When Ag replacing Ga in wurtzite gallium mononitride (charge 0, spin 1, about Cs symmetry, nucleus: Ag with 4 N at 2.13 to 2.18 Å, part of the defect, 2.18 Å from the atom with the most spin) is calculated with PBEsol on HSE06 geometries, the net spin on the atom (in its Voronoi cell) is 0.449 electrons. When Ce replacing Al in cubic ordered Ga0.25Al0.75P in P-43m, #215 (an ordered alloy) is calculated with r2SCAN with HSE06 band edges (remark: not checked against measurements), the highest stable charge is 1 e and the lowest stable charge is 0.00 e.